Simulation summary

- orthorhombic AuGeN (Pca21, orthorhombic): r2SCAN volume 15.7 Å³ per atom
- monoclinic ScAs3Se6 (Cm, monoclinic): r2SCAN+rVV10 volume 24.4 Å³ per atom
- LiFeAlH6 (P312): r2SCAN volume 9.6 Å³ per atom
- GeMo2O7 (P21/c): r2SCAN+rVV10 volume 10.8 Å³ per atom
- V2MoO5 (C2/m): r2SCAN+U volume 11.5 Å³ per atom
- orthorhombic Cu2NiIn (Pnma, orthorhombic): r2SCAN volume 13.8 Å³ per atom
- tetragonal V3Cr5Ag2 (P4mm, tetragonal): r2SCAN volume 14.1 Å³ per atom
- LaYFe2Si4 (Amm2): r2SCAN volume 17.6 Å³ per atom
- triclinic Dy2PdGeO6 (P-1, triclinic): r2SCAN volume 13.3 Å³ per atom
- YAg3PdO4 (P1): r2SCAN volume 15.3 Å³ per atom
- tetragonal Ti14SiO30 (P-42m, tetragonal): r2SCAN volume 12.5 Å³ per atom
- monoclinic BiSbSe4 (C2/m, monoclinic): r2SCAN+rVV10 volume 27.6 Å³ per atom